Simulation summary

* RbTl2AgBr4 (Cmcm): r2SCAN+rVV10 nearest neighbours (Ag–Br) 2.70 Å, nearest neighbours (Tl–Br) 3.18 Å, nearest neighbours (Rb–Br) 3.44 Å
* CsYPuI6 (P312): r2SCAN+rVV10 nearest neighbours (Y–I) 3.04 Å, nearest neighbours (Pu–I) 3.20 Å, nearest neighbours (Cs–I) 3.75 Å
* Na2DyTmTe4 (P2/m): r2SCAN+rVV10 nearest neighbours (Tm–Te) 3.05 Å, nearest neighbours (Dy–Te) 3.07 Å, nearest neighbours (Na–Te) 3.19 Å
* Na2AlOsO6 (Fm-3m): r2SCAN meta-GGA nearest neighbours (Al–O) 1.87 Å, nearest neighbours (Os–O) 1.87 Å, nearest neighbours (Na–O) 2.64 Å
* C14H12Cl2Cu2N6 (C2/c): r2SCAN+rVV10 nearest neighbours (C–H) 1.08 Å, nearest neighbours (N–N) 1.31 Å, nearest neighbours (C–N) 1.36 Å, nearest neighbours (Cu–N) 1.94 Å, nearest neighbours (Cu–Cl) 2.36 Å
* Sc4RhPd5 (C2/m): r2SCAN meta-GGA nearest neighbours (Sc–Pd) 2.66 Å, nearest neighbours (Sc–Rh) 2.66 Å, nearest neighbours (Rh–Pd) 2.81 Å
* Rb4Ce3VS8 (R-3m): r2SCAN+rVV10 nearest neighbours (V–S) 2.68 Å, nearest neighbours (Ce–S) 2.81 Å, nearest neighbours (Rb–S) 3.27 Å
* Ta15Ru (Pm-3m): r2SCAN meta-GGA nearest neighbours (Ta–Ru) 2.80 Å, nearest neighbours (Ta–Ta) 2.83 Å
* Ba2AgIn2 (C2/m): r2SCAN meta-GGA nearest neighbours (In–In) 2.87 Å, nearest neighbours (Ag–In) 2.93 Å, nearest neighbours (Ba–Ag) 3.54 Å, nearest neighbours (Ba–In) 3.54 Å
* U3Pt3Sn4 (I-43d): r2SCAN meta-GGA nearest neighbours (Pt–Sn) 2.75 Å, nearest neighbours (U–Pt) 3.00 Å
* Cs5SbS4F2 (Amm2): r2SCAN+rVV10 nearest neighbours (Sb–S) 2.34 Å, nearest neighbours (Cs–F) 2.81 Å
* Na2TlPuBr8 (P2/m): r2SCAN+rVV10 nearest neighbours (Tl–Br) 2.67 Å, nearest neighbours (Pu–Br) 2.80 Å, nearest neighbours (Na–Br) 2.86 Å
* K2Y2US6 (C2/m): r2SCAN+rVV10 nearest neighbours (U–S) 2.71 Å, nearest neighbours (Y–S) 2.74 Å, nearest neighbours (K–S) 3.20 Å
* La3Sc4Ga4 (Immm): r2SCAN meta-GGA nearest neighbours (Ga–Ga) 2.79 Å, nearest neighbours (Sc–Ga) 2.86 Å, nearest neighbours (La–Ga) 3.24 Å
* Cs4ThMo4O16 (P2/c): r2SCAN meta-GGA nearest neighbours (Mo–O) 1.72 Å, nearest neighbours (Th–O) 2.35 Å, nearest neighbours (Cs–O) 2.97 Å
* Nb4Rh5Ga (Pmmm): r2SCAN meta-GGA nearest neighbours (Rh–Rh) 2.71 Å, nearest neighbours (Rh–Ga) 2.73 Å, nearest neighbours (Nb–Rh) 2.75 Å